{"compound": "AgTeSe", "space_group": "R3m", "method": "r²SCAN+rVV10", "interband ε2 (3 eV)": 7.9, "interband ε2 (5 eV)": 4.8}
{"compound": "C16H15BrN2OS2", "space_group": "P-1", "method": "r²SCAN+rVV10", "mean Bader basin volume (C) [Å³]": 10.4, "mean Bader basin volume (H) [Å³]": 6.0, "mean Bader basin volume (O) [Å³]": 13.3, "mean Bader basin volume (N) [Å³]": 12.4, "mean Bader basin volume (S) [Å³]": 28.1, "mean Bader basin volume (Br) [Å³]": 35.9}
{"compound": "C11H15N3O7", "space_group": "P-1", "method": "r²SCAN+rVV10", "electrons per atom (filled shells, C 2p)": 2.7, "band centre from the valence band top (filled shells, C 2p) [eV]": -4.77, "electrons per atom (filled shells, H 1s)": 0.6, "band centre from the valence band top (filled shells, H 1s) [eV]": -5.08, "electrons per atom (filled shells, O 2p)": 4.5, "band centre from the valence band top (filled shells, O 2p) [eV]": -3.34}
{"compound": "La12Fe6Ga", "space_group": "Im-3", "method": "r²SCAN", "field gradient Vzz (Ga) [×10²¹ V/m²]": 1.56, "field gradient's asymmetry (Ga)": 0.86, "quadrupole coupling size (Ga) [MHz]": 6.45, "highest NQR line (Ga) [MHz]": 3.60}
{"compound": "Y2RuAuGa4", "space_group": "Amm2", "method": "r²SCAN", "states at the Fermi level per eV per atom of its element (Y 4d)": 0.73, "states at the Fermi level per eV per atom of its element (Ru 4d)": 1.04, "states at the Fermi level per eV per atom of its element (Au 5d)": 0.096, "states at the Fermi level per eV per atom of its element (Ga 4s)": 0.039, "states at the Fermi level per eV per atom of its element (Ga 4p)": 0.34}
{"compound": "Rb2NaMoOF5", "space_group": "Fmm2", "method": "r²SCAN+U", "electron mass (along c) [m_e]": 7.8, "electron mass (along a) [m_e]": 8.7}
{"compound": "LaSc4Au5", "space_group": "P4/mmm", "method": "r²SCAN", "plasma frequency [eV]": 4.67, "rms Fermi velocity [×10⁵ m/s]": 5.49, "resistivity times mean free path [×10⁻¹⁶ Ω m²]": 13.1, "lowest plasma frequency [eV]": 2.27, "highest plasma frequency [eV]": 5.50, "resistivity times mean free path along best axis [×10⁻¹⁶ Ω m²]": 9.75}
{"compound": "Cs5TaO4F2", "space_group": "Amm2", "method": "r²SCAN+rVV10", "electron density of states mass [m_e]": 0.55, "effective density of conduction states at 300 K [per cm³]": 1e+19, "distance to the next conduction band [eV]": 0.94, "hole mass [m_e]": 4.3, "hole density of states mass [m_e]": 10, "effective density of valence states at 300 K [per cm³]": 8.2e+20}
{"compound": "VFe4Al3", "space_group": "P4/mmm", "method": "r²SCAN", "states at the Fermi level per eV per atom of its element (V 3d)": 0.18, "states at the Fermi level per eV per atom of its element (Fe 3d)": 0.65, "states at the Fermi level per eV per atom of its element (Al 3p)": 0.10}
{"compound": "SrMg2Ga2", "space_group": "I4/mmm", "method": "r²SCAN", "width of hyperbolic range [eV]": 0.00, "mean interband ε2 from 800 to 2500 nm": 15}
{"compound": "MnPdPtIn", "space_group": "I-4m2", "method": "r²SCAN", "nearest neighbours (Mn–Pd) [Å]": 2.77, "nearest neighbours (Mn–Pt) [Å]": 2.77, "nearest neighbours (Pd–In) [Å]": 2.77}
{"compound": "mullite-type Bi2Fe4O9", "method": "r²SCAN+U", "field gradient Vzz (Bi) [×10²¹ V/m²]": -55.2, "field gradient's asymmetry (Bi)": 0.04, "quadrupole coupling size (Bi) [MHz]": 563, "highest NQR line (Bi) [MHz]": 93.8}
{"compound": "La4SbNSe2", "space_group": "Cmcm", "system": "Sb-121 Moessbauer spectrometry", "method": "r²SCAN+rVV10", "isomer shift against InSb (Sb) [mm/s]": 1.13, "quadrupole coupling (Sb) [mm/s]": -7.88, "field gradient Vzz (Sb) [×10²¹ V/m²]": 18.0, "field gradient's asymmetry (Sb)": 0.19}
{"compound": "SrNi4P6", "space_group": "C2/c", "method": "r²SCAN", "field gradient Vzz (Sr) [×10²¹ V/m²]": -3.36, "field gradient's asymmetry (Sr)": 0.90, "quadrupole coupling size (Sr) [MHz]": 24.8, "highest NQR line (Sr) [MHz]": 3.85}
{"compound": "Hf3Ti2Al4", "space_group": "C2/m", "method": "r²SCAN", "resistivity times mean free path along worst axis [×10⁻¹⁶ Ω m²]": 37.9}
{"compound": "RbSi3BO8", "space_group": "C2", "method": "r²SCAN", "electron density of states mass [m_e]": 0.50, "effective density of conduction states at 300 K [per cm³]": 9e+18, "distance to the next conduction band [eV]": 2.12, "hole mass [m_e]": 6.6, "hole density of states mass [m_e]": 8.8, "effective density of valence states at 300 K [per cm³]": 6.6e+20}